Simulation summary

clean Mo(110), surface Mo atom (bonded to 10 Mo, and to S of the adsorbate; level with the adsorbate-free surface's top heavy atom; one of 2 alike) beside reacted SO2 (split into 2 × O (on Mo) and S (on Mo)), coverage 0.89 × 10¹⁴ cm⁻²; r²SCAN on r²SCAN+rVV10 geometries (remark: other products may be lower); Bader charge on Mo in the ground state 0.15 e; QTAIM charge of Mo in the presence of the core hole, including the hole's charge -0.30 e
bare Cu(111), Mo atom (bonded to 4 N) of intact adsorbed Mo(NtBu)2(NMe2)2, coverage 0.67 per nm²; r²SCAN on r²SCAN+rVV10 geometries; Bader charge on Mo in the ground state 2.06 e; QTAIM charge of Mo in the presence of the core hole, including the hole's charge 1.60 e; gain in QTAIM electron population of the adsorbate due to the core hole (exaggerates the charge transfer) 1.02
2H-molybdenum disulfide (P6$_3$/mmc), Re$_{\mathrm{Mo}}$–Se$_{\mathrm{S}}$ center, 2H polytype, at the measured lattice, charge -1, atom: Mo with 5 S at 2.38 to 2.44 Å and 1 Se at 2.56 Å, 2.6 Å from the defect; r2SCAN meta-GGA; ground-state Bader charge of Mo 1.19 e; change in Mo Bader charge relative to the perfect crystal -0.05 e
bare monoclinic ZrO2(-111), Mo atom (bonded to O and 4 Cl, and to O of the surface) of intact adsorbed MoOCl4, coverage 0.75 per nm²; r²SCAN on r²SCAN+rVV10 geometries (remark: partly dissociated, with a bond stretched by over 18%); Bader charge on Mo in the ground state 2.50 e